We ran r2SCAN on Sn substituting for Ga (site 1 of 3) in Ca2IrPd3Ga4 [C222] (1 in 12) and found that its lattice constant a is 6.012 Å, its lattice constant b is 6.025 Å, its lattice constant c is 10.39 Å, its mean distance from the doped site to its 4 nearest neighbours is 2.649 Å and its change in volume per atom is 1.356 %. We ran r2SCAN+rVV10 on a substitutional Bi impurity at the Li site in LiLa2FeO6 [No. 148] (1 of 4 replaced) (remark: not the ground state) and found that its substitution energy is 3.58 eV. We ran r2SCAN on a substitutional O impurity at the N site (site 1 of 4) in GaAl2N3 [No. 12] (1 of 18 replaced) and found that its substitution energy is -0.30 eV. When La2Pd3Zn4Al [No. 115] is calculated with HSE06, the density of states within about 0.4 eV of the Fermi level is 0.465 states/eV per atom.